First-principles data

crystal  symmetry  theory  result
Mg2Zr5O12  P-1  r²SCAN  E_f -3.54 eV atom⁻¹
BaAgTeF  P4/nmm  r²SCAN+rVV10  energy above the convex hull 0.0 meV atom⁻¹; cohesive energy 4.41 eV atom⁻¹; ρ 6.65 g cm⁻³; formation energy E_f calculated with spin–orbit coupling (SOC) -2.209 eV atom⁻¹
Mg5Ir2AgIn2  P4/mbm  r²SCAN  average QTAIM atomic volume of Mg 6.8 Å³; average QTAIM atomic volume of Ir 34.1 Å³; average QTAIM atomic volume of Ag 34.7 Å³; average QTAIM atomic volume of In 26.1 Å³
La2YInN  P4/mmm  r²SCAN+rVV10  average interband ε₂ between 800 and 2500 nm 19